Relaxed structures from a DFT study of the reaction SiHCl2* → SiHCl* + Cl* (decomposition of an adsorbed fragment; the group's Cl moves to a surface Ge atom that is three or more bonds from its site, and its Si atom bonds to a surface Ge atom that is two bonds from its site) at the two atoms of one dimer (Ge-SiHCl2 and Ge-H) on otherwise clean Ge(001)-2×1

They can include metastable forms and reference structures, such as a clean host or a free molecule. Learned potentials proposed many of the starting structures, and made any amorphous part.

A slab (Cl2Ge112H34Si), relaxed in r2SCAN+rVV10 with the first 64 atoms held:
149
Lattice="16.001 0 0 0 16.001 0 0 0 25" pbc="T T F"
H 2 0.829 6
H 6 0.829 6
H 10.001 0.829 6
H 14.001 0.829 6
H 2 3.171 6
H 6 3.171 6
H 10.001 3.171 6
H 14.001 3.171 6
H 2 4.829 6
H 6 4.829 6
H 10.001 4.829 6
H 14.001 4.829 6
H 2 7.171 6
H 6 7.171 6
H 10.001 7.171 6
H 14.001 7.171 6
H 2 8.83 6
H 6 8.83 6
H 10.001 8.83 6
H 14.001 8.83 6
H 2 11.172 6
H 6 11.172 6
H 10.001 11.172 6
H 14.001 11.172 6
H 2 12.83 6
H 6 12.83 6
H 10.001 12.83 6
H 14.001 12.83 6
H 2 15.172 6
H 6 15.172 6
H 10.001 15.172 6
H 14.001 15.172 6
Ge 2 2 7
Ge 6 2 7
Ge 10.001 2 7
Ge 14.001 2 7
Ge 2 6 7
Ge 6 6 7
Ge 10.001 6 7
Ge 14.001 6 7
Ge 2 10.001 7
Ge 6 10.001 7
Ge 10.001 10.001 7
Ge 14.001 10.001 7
Ge 2 14.001 7
Ge 6 14.001 7
Ge 10.001 14.001 7
Ge 14.001 14.001 7
Ge 0 2 8.414
Ge 4 2 8.414
Ge 8.001 2 8.414
Ge 12.001 2 8.414
Ge 0 6 8.414
Ge 4 6 8.414
Ge 8.001 6 8.414
Ge 12.001 6 8.414
Ge 0 10.001 8.414
Ge 4 10.001 8.414
Ge 8.001 10.001 8.414
Ge 12.001 10.001 8.414
Ge 0 14.001 8.414
Ge 4 14.001 8.414
Ge 8.001 14.001 8.414
Ge 12.001 14.001 8.414
Ge 15.936 0.001 9.823
Ge 4.063 4.004 9.833
Ge 7.984 4 9.831
Ge 12.037 4.007 9.845
Ge 15.975 4.002 9.832
Ge 4.008 7.992 9.816
Ge 7.951 7.997 9.815
Ge 12.039 7.983 9.803
Ge 15.95 7.996 9.818
Ge 4.055 12.01 9.814
Ge 7.981 12.007 9.814
Ge 12.074 12.015 9.803
Ge 15.997 12.005 9.821
Ge 4.022 15.997 9.837
Ge 7.942 15.998 9.835
Ge 11.995 15.995 9.838
Ge 1.967 0.003 11.145
Ge 2.025 4.004 11.147
Ge 1.973 8.003 11.148
Ge 10 7.955 11.102
Ge 2.035 12.006 11.148
Ge 10.042 12.036 11.098
Ge 10.001 4.018 11.194
Ge 9.955 15.971 11.193
Ge 13.964 0.008 11.326
Ge 6.037 4.005 11.35
Ge 14.012 4.01 11.345
Ge 5.97 7.987 11.3
Ge 13.989 7.981 11.315
Ge 6.016 12.024 11.309
Ge 14.033 12.006 11.311
Ge 5.984 15.988 11.359
Ge 10.108 9.997 12.35
Ge 1.995 2.003 12.534
Ge 1.992 6.003 12.539
Ge 2.025 10.005 12.536
Ge 1.988 14.007 12.538
Ge 9.988 1.992 12.558
Ge 9.981 6.026 12.594
Ge 9.93 13.958 12.591
Ge 5.975 9.999 12.706
Ge 14.055 9.997 12.742
Ge 5.995 2 12.811
Ge 13.995 2.002 12.801
Ge 5.994 6.021 12.814
Ge 13.974 6.005 12.819
Ge 6.014 13.984 12.842
Ge 14.009 14.002 12.775
Ge 8.176 10.011 13.754
Ge 11.937 9.968 13.973
Ge 0.085 1.876 14.133
Ge 3.901 2.132 14.137
Ge 3.902 5.879 14.137
Ge 11.862 5.929 14.149
Ge 0.078 6.141 14.135
Ge 0.106 9.872 14.12
Ge 3.939 10.139 14.133
Ge 3.9 13.87 14.133
Ge 11.908 13.981 14.101
Ge 0.077 14.136 14.137
Ge 8.081 1.862 14.159
Ge 11.908 2.146 14.151
Ge 8.057 6.114 14.233
Ge 8.086 14.028 14.257
Ge 3.004 -0.001 14.922
Ge 0.98 4.01 14.919
Ge 3.024 8.015 14.922
Ge 0.98 12.005 14.91
Ge 10.949 0.049 14.965
Ge 9.031 3.978 14.984
Ge 11.184 11.919 15.241
Ge 11.299 8.031 15.297
Ge 8.81 8.259 15.351
Ge 8.68 11.797 15.352
Ge 0.627 8.012 15.749
Ge 3.368 12.004 15.748
Ge 0.612 0.006 15.751
Ge 3.369 4.005 15.75
Ge 11.415 4.03 15.752
Ge 8.581 15.986 15.795
H 11.83 8.132 16.737
Si 8.163 9.997 16.961
Cl 6.103 9.925 17.209
Cl 11.993 11.836 17.282
H 8.733 10.015 18.337

A slab (Cl2Ge112H34Si), relaxed in r2SCAN+rVV10 with the first 64 atoms held:
149
Lattice="16.001 0 0 0 16.001 0 0 0 25" pbc="T T F"
H 2 0.829 6
H 6 0.829 6
H 10.001 0.829 6
H 14.001 0.829 6
H 2 3.171 6
H 6 3.171 6
H 10.001 3.171 6
H 14.001 3.171 6
H 2 4.829 6
H 6 4.829 6
H 10.001 4.829 6
H 14.001 4.829 6
H 2 7.171 6
H 6 7.171 6
H 10.001 7.171 6
H 14.001 7.171 6
H 2 8.83 6
H 6 8.83 6
H 10.001 8.83 6
H 14.001 8.83 6
H 2 11.172 6
H 6 11.172 6
H 10.001 11.172 6
H 14.001 11.172 6
H 2 12.83 6
H 6 12.83 6
H 10.001 12.83 6
H 14.001 12.83 6
H 2 15.172 6
H 6 15.172 6
H 10.001 15.172 6
H 14.001 15.172 6
Ge 2 2 7
Ge 6 2 7
Ge 10.001 2 7
Ge 14.001 2 7
Ge 2 6 7
Ge 6 6 7
Ge 10.001 6 7
Ge 14.001 6 7
Ge 2 10.001 7
Ge 6 10.001 7
Ge 10.001 10.001 7
Ge 14.001 10.001 7
Ge 2 14.001 7
Ge 6 14.001 7
Ge 10.001 14.001 7
Ge 14.001 14.001 7
Ge 0 2 8.414
Ge 4 2 8.414
Ge 8.001 2 8.414
Ge 12.001 2 8.414
Ge 0 6 8.414
Ge 4 6 8.414
Ge 8.001 6 8.414
Ge 12.001 6 8.414
Ge 0 10.001 8.414
Ge 4 10.001 8.414
Ge 8.001 10.001 8.414
Ge 12.001 10.001 8.414
Ge 0 14.001 8.414
Ge 4 14.001 8.414
Ge 8.001 14.001 8.414
Ge 12.001 14.001 8.414
Ge 15.937 0.001 9.824
Ge 4.062 4.003 9.831
Ge 7.984 4 9.83
Ge 12.037 4.006 9.844
Ge 15.972 4.002 9.832
Ge 4.007 7.992 9.815
Ge 7.952 7.997 9.815
Ge 12.039 7.984 9.805
Ge 15.948 7.997 9.819
Ge 4.054 12.01 9.812
Ge 7.983 12.006 9.814
Ge 12.074 12.014 9.804
Ge 15.995 12.004 9.823
Ge 4.022 15.998 9.836
Ge 7.943 15.999 9.834
Ge 11.997 15.995 9.838
Ge 1.967 0.002 11.145
Ge 2.024 4.002 11.145
Ge 1.972 8.001 11.148
Ge 10 7.956 11.105
Ge 2.036 12.004 11.149
Ge 10.042 12.035 11.101
Ge 10.002 4.017 11.192
Ge 9.957 15.975 11.19
Ge 13.965 0.007 11.329
Ge 6.035 4.003 11.345
Ge 14.01 4.011 11.347
Ge 5.97 7.986 11.296
Ge 13.988 7.983 11.32
Ge 6.015 12.025 11.305
Ge 14.032 12.005 11.315
Ge 5.984 15.991 11.355
Ge 10.118 9.997 12.359
Ge 1.994 2.002 12.534
Ge 1.988 6 12.537
Ge 2.026 10.002 12.538
Ge 1.991 14.005 12.538
Ge 9.987 1.994 12.558
Ge 9.982 6.024 12.592
Ge 9.934 13.963 12.585
Ge 5.977 10 12.699
Ge 5.996 2.001 12.809
Ge 13.992 2.002 12.803
Ge 5.99 6.018 12.806
Ge 13.967 6.007 12.824
Ge 14.053 9.998 12.751
Ge 6.014 13.987 12.834
Ge 14.011 14.001 12.781
Ge 8.175 10.016 13.75
Ge 11.936 9.969 13.994
Ge 0.084 1.874 14.133
Ge 3.902 2.131 14.134
Ge 3.9 5.872 14.131
Ge 0.075 6.138 14.135
Ge 0.109 9.873 14.126
Ge 3.947 10.133 14.132
Ge 3.906 13.87 14.13
Ge 11.906 13.984 14.101
Ge 0.084 14.132 14.141
Ge 8.081 1.867 14.158
Ge 11.906 2.149 14.154
Ge 11.856 5.934 14.158
Ge 8.051 6.117 14.22
Ge 8.086 14.035 14.242
Ge 0.978 4.008 14.918
Ge 3.024 8.009 14.915
Ge 0.994 12.002 14.922
Ge 3.005 15.999 14.921
Ge 10.947 0.051 14.964
Ge 9.025 3.986 14.983
Ge 11.281 8.03 15.314
Ge 8.794 8.252 15.348
Ge 8.68 11.82 15.338
Ge 11.182 11.929 15.252
Ge 3.369 4.002 15.749
Ge 0.632 8.008 15.748
Ge 3.39 12.002 15.748
Ge 0.615 0.005 15.752
Ge 11.409 4.032 15.756
Ge 8.577 15.986 15.791
H 6.484 9.984 16.693
H 11.801 8.126 16.756
Si 7.97 10.011 16.833
Cl 12.003 11.864 17.283
Cl 8.397 10.018 18.849

A slab (Cl2Ge112H36Si), relaxed in r2SCAN+rVV10 with the first 64 atoms held:
151
Lattice="16.001 0 0 0 16.001 0 0 0 25" pbc="T T F"
H 2 0.829 6
H 6 0.829 6
H 10.001 0.829 6
H 14.001 0.829 6
H 2 3.171 6
H 6 3.171 6
H 10.001 3.171 6
H 14.001 3.171 6
H 2 4.829 6
H 6 4.829 6
H 10.001 4.829 6
H 14.001 4.829 6
H 2 7.171 6
H 6 7.171 6
H 10.001 7.171 6
H 14.001 7.171 6
H 2 8.83 6
H 6 8.83 6
H 10.001 8.83 6
H 14.001 8.83 6
H 2 11.172 6
H 6 11.172 6
H 10.001 11.172 6
H 14.001 11.172 6
H 2 12.83 6
H 6 12.83 6
H 10.001 12.83 6
H 14.001 12.83 6
H 2 15.172 6
H 6 15.172 6
H 10.001 15.172 6
H 14.001 15.172 6
Ge 2 2 7
Ge 6 2 7
Ge 10.001 2 7
Ge 14.001 2 7
Ge 2 6 7
Ge 6 6 7
Ge 10.001 6 7
Ge 14.001 6 7
Ge 2 10.001 7
Ge 6 10.001 7
Ge 10.001 10.001 7
Ge 14.001 10.001 7
Ge 2 14.001 7
Ge 6 14.001 7
Ge 10.001 14.001 7
Ge 14.001 14.001 7
Ge 0 2 8.414
Ge 4 2 8.414
Ge 8.001 2 8.414
Ge 12.001 2 8.414
Ge 0 6 8.414
Ge 4 6 8.414
Ge 8.001 6 8.414
Ge 12.001 6 8.414
Ge 0 10.001 8.414
Ge 4 10.001 8.414
Ge 8.001 10.001 8.414
Ge 12.001 10.001 8.414
Ge 0 14.001 8.414
Ge 4 14.001 8.414
Ge 8.001 14.001 8.414
Ge 12.001 14.001 8.414
Ge 4.025 0.004 9.837
Ge 7.946 0.002 9.835
Ge 11.997 0.007 9.835
Ge 15.94 0.001 9.823
Ge 4.054 3.991 9.813
Ge 7.983 3.994 9.814
Ge 12.071 3.986 9.806
Ge 15.991 3.999 9.825
Ge 4.012 8.007 9.816
Ge 7.958 8.005 9.818
Ge 12.044 8.014 9.801
Ge 15.954 8.003 9.819
Ge 4.061 11.998 9.832
Ge 7.977 12 9.828
Ge 12.025 11.993 9.843
Ge 15.974 12 9.833
Ge 1.969 0.001 11.146
Ge 2.034 4.002 11.147
Ge 10.04 3.962 11.106
Ge 1.977 8.003 11.149
Ge 10.014 8.04 11.104
Ge 2.024 12.004 11.148
Ge 9.963 0.02 11.19
Ge 9.99 11.979 11.191
Ge 13.966 0.004 11.323
Ge 6.015 3.975 11.305
Ge 14.027 3.997 11.32
Ge 5.974 8.016 11.299
Ge 13.991 8.007 11.314
Ge 6.031 12 11.349
Ge 14.002 11.992 11.337
Ge 5.987 0.01 11.357
Ge 10.12 6.002 12.36
Ge 1.99 2.002 12.535
Ge 2.027 6.003 12.54
Ge 1.991 10.004 12.538
Ge 1.995 14.004 12.541
Ge 9.952 14.004 12.542
Ge 9.926 2.03 12.587
Ge 9.956 9.965 12.578
Ge 5.982 5.998 12.698
Ge 6.015 2.015 12.837
Ge 14 2.002 12.791
Ge 14.042 6.002 12.762
Ge 5.991 9.981 12.809
Ge 13.989 9.989 12.804
Ge 6.003 14.006 12.813
Ge 14.005 14.006 12.783
Ge 8.18 5.992 13.749
Ge 11.919 6.004 14.007
Ge 0.083 1.866 14.14
Ge 3.902 2.128 14.128
Ge 11.889 2.055 14.11
Ge 3.951 5.867 14.133
Ge 0.108 6.124 14.124
Ge 0.08 9.859 14.138
Ge 11.866 9.977 14.101
Ge 3.902 10.13 14.132
Ge 3.909 13.868 14.138
Ge 11.897 13.969 14.094
Ge 0.082 14.124 14.137
Ge 8.097 14.122 14.145
Ge 8.066 9.901 14.189
Ge 8.085 1.975 14.253
Ge 0.997 3.995 14.919
Ge 3.028 7.991 14.917
Ge 0.981 11.991 14.919
Ge 3.007 15.998 14.923
Ge 10.895 0.01 14.989
Ge 11.2 4.078 15.318
Ge 8.706 4.19 15.332
Ge 11.24 7.942 15.321
Ge 8.713 12.016 15.301
Ge 8.748 7.767 15.352
Ge 11.22 11.98 15.356
Ge 3.39 3.998 15.746
Ge 0.634 7.986 15.748
Ge 8.53 0.003 15.79
Ge 3.372 11.998 15.755
Ge 0.615 15.995 15.752
H 11.778 4.101 16.743
H 6.491 5.999 16.776
Si 7.982 5.981 16.838
H 11.793 7.892 16.755
H 11.74 12.01 16.801
Cl 8.015 12.027 17.376
Cl 8.516 5.972 18.833

A slab (Cl2Ge112H34Si), relaxed in r2SCAN+rVV10 with the first 64 atoms held:
149
Lattice="16.001 0 0 0 16.001 0 0 0 25" pbc="T T F"
H 2 0.829 6
H 6 0.829 6
H 10.001 0.829 6
H 14.001 0.829 6
H 2 3.171 6
H 6 3.171 6
H 10.001 3.171 6
H 14.001 3.171 6
H 2 4.829 6
H 6 4.829 6
H 10.001 4.829 6
H 14.001 4.829 6
H 2 7.171 6
H 6 7.171 6
H 10.001 7.171 6
H 14.001 7.171 6
H 2 8.83 6
H 6 8.83 6
H 10.001 8.83 6
H 14.001 8.83 6
H 2 11.172 6
H 6 11.172 6
H 10.001 11.172 6
H 14.001 11.172 6
H 2 12.83 6
H 6 12.83 6
H 10.001 12.83 6
H 14.001 12.83 6
H 2 15.172 6
H 6 15.172 6
H 10.001 15.172 6
H 14.001 15.172 6
Ge 2 2 7
Ge 6 2 7
Ge 10.001 2 7
Ge 14.001 2 7
Ge 2 6 7
Ge 6 6 7
Ge 10.001 6 7
Ge 14.001 6 7
Ge 2 10.001 7
Ge 6 10.001 7
Ge 10.001 10.001 7
Ge 14.001 10.001 7
Ge 2 14.001 7
Ge 6 14.001 7
Ge 10.001 14.001 7
Ge 14.001 14.001 7
Ge 0 2 8.414
Ge 4 2 8.414
Ge 8.001 2 8.414
Ge 12.001 2 8.414
Ge 0 6 8.414
Ge 4 6 8.414
Ge 8.001 6 8.414
Ge 12.001 6 8.414
Ge 0 10.001 8.414
Ge 4 10.001 8.414
Ge 8.001 10.001 8.414
Ge 12.001 10.001 8.414
Ge 0 14.001 8.414
Ge 4 14.001 8.414
Ge 8.001 14.001 8.414
Ge 12.001 14.001 8.414
Ge 4.025 0.004 9.835
Ge 7.948 0.003 9.837
Ge 11.993 0.007 9.839
Ge 15.941 0.001 9.822
Ge 4.055 3.991 9.812
Ge 7.984 3.994 9.817
Ge 12.071 3.985 9.807
Ge 15.992 3.999 9.824
Ge 4.01 8.007 9.813
Ge 7.959 8.005 9.82
Ge 12.042 8.015 9.803
Ge 15.955 8.002 9.817
Ge 4.061 11.998 9.832
Ge 7.976 12 9.829
Ge 12.026 11.993 9.843
Ge 15.974 12 9.832
Ge 1.97 0 11.144
Ge 2.034 4.002 11.146
Ge 10.043 3.958 11.111
Ge 1.977 8.003 11.148
Ge 10.017 8.04 11.115
Ge 2.024 12.005 11.147
Ge 9.963 0.025 11.202
Ge 9.99 11.983 11.192
Ge 13.967 0.003 11.32
Ge 6.014 3.973 11.306
Ge 14.029 3.997 11.319
Ge 5.969 8.017 11.295
Ge 13.991 8.005 11.312
Ge 14.004 11.991 11.336
Ge 5.984 0.011 11.354
Ge 6.029 12 11.35
Ge 10.117 5.994 12.367
Ge 1.991 2.001 12.533
Ge 2.027 6.003 12.538
Ge 1.99 10.005 12.536
Ge 1.995 14.005 12.54
Ge 9.917 2.041 12.609
Ge 9.945 9.978 12.586
Ge 9.939 13.999 12.554
Ge 5.975 6.001 12.693
Ge 6.012 2.013 12.837
Ge 14.006 2.001 12.787
Ge 14.042 6.001 12.761
Ge 5.986 9.979 12.807
Ge 13.992 9.988 12.8
Ge 5.998 14.008 12.812
Ge 14.008 14.005 12.78
Ge 8.169 5.998 13.747
Ge 11.928 5.988 14.018
Ge 0.085 1.864 14.138
Ge 3.9 2.127 14.127
Ge 11.907 2.059 14.12
Ge 3.949 5.868 14.132
Ge 0.108 6.124 14.121
Ge 0.081 9.858 14.137
Ge 11.876 9.979 14.105
Ge 3.899 10.129 14.131
Ge 3.907 13.868 14.138
Ge 11.907 13.952 14.097
Ge 0.082 14.124 14.134
Ge 8.052 9.897 14.195
Ge 8.081 14.133 14.152
Ge 8.069 1.97 14.267
Ge 0.995 3.994 14.916
Ge 3.026 7.99 14.916
Ge 0.979 11.991 14.918
Ge 3.005 15.997 14.922
Ge 10.913 0.006 14.966
Ge 11.2 4.068 15.348
Ge 8.686 4.192 15.33
Ge 11.24 7.937 15.309
Ge 8.69 12.019 15.299
Ge 8.748 7.766 15.353
Ge 11.221 11.975 15.389
Ge 3.388 3.997 15.744
Ge 0.631 7.985 15.747
Ge 8.547 0.003 15.797
Ge 3.37 11.997 15.755
Ge 0.612 15.994 15.752
H 6.467 6.019 16.74
H 11.79 7.899 16.744
Si 7.956 5.984 16.829
Cl 7.948 12.025 17.36
Cl 8.455 5.976 18.831
